Calculated properties

## InAlSe2 (I4/mcm), at 600 K
r2SCAN+rVV10 results
median mean free path of heat-carrying phonons: 3.9 nm
median heat-carrier speed: 2.3 km/s
median relaxation time of heat-carrying phonons: 1.6 ps